{"formula": "trigonal Na2BaHfSi2O8", "sg": "P-3, no. 147", "xc": "HSE06", "computed smallest direct gap [eV]": 6.06, "theoretical density [g cm⁻³]": 4.96, "energy relative to the most stable decomposition products [meV atom⁻¹]": 8}
{"formula": "tetragonal BaSrHf2O6", "sg": "I-42m, no. 121", "xc": "HSE06", "computed smallest direct gap [eV]": 5.54}
{"formula": "orthorhombic Li2ZnO2", "sg": "Fdd2, no. 43", "xc": "r2SCAN", "computed smallest direct gap [eV]": 3.08}
{"formula": "cubic barium indium tantalate", "sg": "Fm-3m, no. 225", "xc": "HSE06", "computed smallest direct gap [eV]": 5.93}
{"formula": "orthorhombic Tl3SrInTe3", "sg": "Fmm2, no. 42", "xc": "HSE06", "computed smallest direct gap [eV]": 0.81}
{"formula": "EuYO2(OH)2", "sg": "P21/m", "xc": "r²SCAN+rVV10", "computed smallest direct gap [eV]": 0.34}
{"formula": "orthorhombic K3LiO2", "sg": "Ibam, no. 72", "xc": "HSE06", "computed smallest direct gap [eV]": 3.47, "theoretical density [g cm⁻³]": 2.37}
{"formula": "MgAl2O4", "sg": "R3m", "xc": "HSE06", "computed smallest direct gap [eV]": 6.53, "theoretical density [g cm⁻³]": 3.61, "energy relative to the most stable decomposition products [meV atom⁻¹]": 53, "lab value": "MgAl2O4 (spinel, Fd-3m): density 3.58 g/cm³"}